First-principles data

When YNiIn [P-62m, hexagonal] is calculated with r2SCAN+rVV10, the density is 7.35 g/cm³, the energy above competing phases is 1 meV/atom, the cohesive energy is 4.52 eV/atom and the states at Fermi level is 0.89 per eV per atom. When Ca5As3 [P63/mcm, hexagonal] is calculated with DFT-r2SCAN, the density is 3.34 g/cm³, the energy above competing phases is -22 meV/atom, the cohesive energy is 3.69 eV/atom and the states at Fermi level is 0.06 per eV per atom. As measured, Ca5As3 (P63/mcm) has a density of 3.42 g/cm³ (Mn5Si3 type, X-ray density). We ran DFT-r2SCAN on LaNiCuSn2 [P4/nmm, tetragonal] and found that its density is 7.96 g/cm³, its energy above competing phases is -6 meV/atom, its cohesive energy is 4.36 eV/atom and its states at Fermi level is 0.42 per eV per atom. When LiGaTiO4 [Imma, orthorhombic] is calculated with r2SCAN+U, the density is 4.33 g/cm³. When BaCaBi [I4/mmm, tetragonal] is calculated with r2SCAN+rVV10, the density is 5.50 g/cm³, the energy above competing phases is -56 meV/atom, the cohesive energy is 3.38 eV/atom and the states at Fermi level is 0.13 per eV per atom. We ran DFT-r2SCAN on CsCl-type LaCd [Pm-3m, cubic] and found that its density is 6.88 g/cm³, its energy above competing phases is -27 meV/atom, its cohesive energy is 2.88 eV/atom and its states at Fermi level is 0.99 per eV per atom. We ran DFT-r2SCAN on spinel zinc rhodium oxide and found that its density is 7.20 g/cm³, its energy above competing phases is -37 meV/atom and its cohesive energy is 4.53 eV/atom. When Y5Sc4GaGe3 [Cm, monoclinic] is calculated with DFT-r2SCAN, the density is 4.81 g/cm³, the energy above competing phases is 60 meV/atom, the cohesive energy is 4.60 eV/atom and the states at Fermi level is 0.54 per eV per atom. We ran DFT-r2SCAN on LaAu2AlGe [P4/nmm, tetragonal] and found that its density is 10.09 g/cm³, its energy above competing phases is -26 meV/atom, its cohesive energy is 4.44 eV/atom and its states at Fermi level is 0.34 per eV per atom. We ran DFT-r2SCAN on K2Ni5Si4 [C2/m, monoclinic] and found that its density is 4.02 g/cm³, its energy above competing phases is 113 meV/atom, its cohesive energy is 4.25 eV/atom and its states at Fermi level is 0.45 per eV per atom. When ThOs4B4 [P42/n, tetragonal] is calculated with DFT-r2SCAN, the density is 14.91 g/cm³, the energy above competing phases is -47 meV/atom, the cohesive energy is 7.50 eV/atom and the states at Fermi level is 0.05 per eV per atom. We ran vdW-DF-cx on InSiSe3 [R-3, rhombohedral] and found that its density is 5.13 g/cm³ and its energy above competing phases is -50 meV/atom.